Calculated properties

| compound | space group | case | method | result |
|---|---|---|---|---|
| AgTl₃Te₂ | No. 14 | - | r2SCAN+rVV10 | elastic constant C46 -3.8 GPa |
| CuCoHf₂Ge₂ | No. 156 | - | r2SCAN meta-GGA | electric field gradient (EFG) V_zz at cobalt nuclei 0.44 ×10²¹ V/m²; Co quadrupolar asymmetry parameter η_Q 0.00; abs(C_Q) for Co 4.42 MHz; highest ν_NQR(Co) 0.948 MHz; electric field gradient (EFG) V_zz at copper nuclei 1.25 ×10²¹ V/m²; Cu quadrupolar asymmetry parameter η_Q 0.00 |
| Bi₂CeLi | No. 129 | - | r2SCAN+rVV10 | DOS at the Fermi level (SOC included) 0.24 per eV per atom |
| Na6WO6 | R-3 | - | r2SCAN shifted to the HSE06 gap | n_o(589 nm) 1.84; index of refraction for c-polarized light (589 nm) 1.89 |
| ZnSmCsTe₃ | No. 63 | - | r2SCAN+rVV10 | avg. Bader charge (Cs) 0.79 e; avg. Bader charge (Sm) 1.77 e; avg. Bader charge (Zn) 0.53 e; avg. Bader charge (Te) -1.03 e |
| Ir₈Ni | No. 139 | - | r2SCAN meta-GGA | magnetization M 0.00 Bohr magnetons per atom |
| UEu₃O₆ | No. 148 | - | r2SCAN meta-GGA | formation energy -3.47 eV/atom |
| Sn₂Co₄CaGe₄ | No. 121 | 119Sn Mössbauer spectrum | r2SCAN meta-GGA | Sn Mössbauer isomer shift with respect to CaSnO₃ or SnO₂ 1.88 mm/s; Sn quadrupole splitting -2.06 mm/s; electric field gradient (EFG) V_zz at tin nuclei 24.5 ×10²¹ V/m²; Sn quadrupolar asymmetry parameter η_Q 0.28 |
| KSi (potassium silicide) | No. 218 | - | r2SCAN meta-GGA | distance to the convex hull 0.0 meV atom⁻¹; energy of cohesion 2.90 eV/atom; density ρ 1.78 g/cm3 |
| PdAg₂CaF₆ | No. 12 | - | r2SCAN meta-GGA | electron effective mass 14.00 m0 |
| GaRh₂La | No. 166 | - | r2SCAN meta-GGA | electric field gradient (EFG) V_zz at lanthanum nuclei -13.8 ×10²¹ V/m²; La quadrupolar asymmetry parameter η_Q 0.00; abs(C_Q) for La 68.8 MHz; highest ν_NQR(La) 14.8 MHz; electric field gradient (EFG) V_zz at rhodium nuclei 7.16 ×10²¹ V/m²; Rh quadrupolar asymmetry parameter η_Q 0.00 |
| Pt₆PdV | No. 123 | - | r2SCAN meta-GGA | volume 14.9 A^3/atom |